DFT results

compound & symmetry & theory & result \\
\hline
Ba9In4 & I4/m, no. 87 & r²SCAN+rVV10 & shear modulus 7 GPa; Young's modulus 18 GPa \\
Ta6OsPt & Pm-3, no. 200 & r²SCAN & shear modulus 130 GPa; Young's modulus 332 GPa \\
BaCu2ZnSe3 & P42/mmc & r²SCAN+rVV10 & density 5.87 g/cm³; energy above competing phases 156 meV/atom; cohesive energy 3.74 eV/atom \\
Zr2V2FeCo & Amm2, no. 38 & r²SCAN & bulk modulus 126 GPa \\